Calculated properties

Formula	Symmetry	Theory	Result
ordered GeTe0.75Se0.25	P2/c, #13	r2SCAN+rVV10	shortest Ge–Se bond length 2.59 Å; shortest Ge–Te bond length 2.78 Å
Ag8OF6	R-3, #148	r²SCAN	shortest Ag–F bond length 2.18 Å; shortest Ag–O bond length 2.25 Å
hexagonal Pd2As	-	r²SCAN	shortest Pd–As bond length 2.48 Å
Be3ZnSe4	P-43m, #215	r²SCAN	shortest Be–Se bond length 2.26 Å; shortest Zn–Se bond length 2.40 Å
ScCu2O4	C2/c, #15	r²SCAN	shortest Cu–O bond length 1.82 Å; shortest Sc–O bond length 2.20 Å
Cu2CdGeSe4	Pmn21	r²SCAN	shortest Cu–Se bond length 2.40 Å; shortest Ge–Se bond length 2.40 Å; shortest Cd–Se bond length 2.65 Å
CeRbTe2	R-3m, #166	r2SCAN+rVV10	shortest Ce–Te bond length 3.21 Å; shortest Rb–Te bond length 3.65 Å
SmRbSe2	R-3m, #166	r2SCAN+rVV10	shortest Sm–Se bond length 2.94 Å; shortest Rb–Se bond length 3.42 Å
ZrSc4N5	Immm, #71	r²SCAN	shortest Sc–N bond length 2.23 Å; shortest Zr–N bond length 2.25 Å
LaRbSe2	R-3m, #166	r2SCAN+rVV10	shortest La–Se bond length 3.03 Å; shortest Rb–Se bond length 3.46 Å
Sn3Ti7O20	Cmmm, #65	r²SCAN	shortest Ti–O bond length 1.95 Å; shortest Sn–O bond length 2.05 Å
La5Pt2O12	C2/m	r²SCAN	shortest Pt–O bond length 1.99 Å; shortest La–O bond length 2.40 Å
Hf4BN3	Pm-3m, #221	r²SCAN	shortest Hf–B bond length 2.30 Å; shortest Hf–N bond length 2.30 Å
SrLiBO3	P2_1/c, #14	r²SCAN	shortest B–O bond length 1.37 Å; shortest Li–O bond length 1.95 Å; shortest Sr–O bond length 2.51 Å
Er3LaS6	P2_1/m, #11	r²SCAN	shortest Er–S bond length 2.63 Å; shortest La–S bond length 2.94 Å
Lu2O4	C2/m, #12	r²SCAN	distance between nearest oxygen atoms 1.47 Å; shortest Lu–O bond length 2.20 Å